Calculated properties

Sc$_{2}$VCrC$_{4}$ [Pmmn, orthorhombic] by DFT-PBE => heat of formation -0.44 eV atom⁻¹
SnHf$_{5}$N$_{8}$ [R$\bar{3}$m, rhombohedral] by DFT-PBEsol (remark: doubtful: it includes the strain energy of another functional's geometry) => heat of formation -1.49 eV atom⁻¹
chromium dibromide (CrBr$_{2}$) [P4$_{2}$/mnm, tetragonal] by PET-OMat-S (machine-learned potential) (remark: doubtful: it includes the strain energy of another functional's geometry) => heat of formation -0.75 eV atom⁻¹ [measured: CrBr2 (monoclinic, C2/m): formation enthalpy = -302.1 kJ/mol (298 K)]
aluminium tantalate (AlTaO$_{4}$) [P$\bar{4}$m2, tetragonal] by DFT-r2SCAN (remark: doubtful: it includes the strain energy of another functional's geometry) => heat of formation -2.96 eV atom⁻¹
NaBiZr$_{2}$O$_{6}$ [P4/mmm, tetragonal] by SevenNet-0+D3(BJ) (machine-learned potential) => heat of formation -2.51 eV atom⁻¹
TiWO5 [Pmc21] by DFT-PBE (remark: doubtful: it includes the strain energy of another functional's geometry) => heat of formation -2.42 eV atom⁻¹
HAsS$_{3}$ [R$\bar{3}$, rhombohedral] by PBE+D3(BJ) => heat of formation 0.16 eV atom⁻¹
rock-salt aluminium phosphide [Fm$\bar{3}$m, cubic] by DFT-PBEsol => heat of formation -0.37 eV atom⁻¹ [measured: AlP (F-43m): formation enthalpy = -164.5 kJ/mol (298 K, relative to white phosphorus)]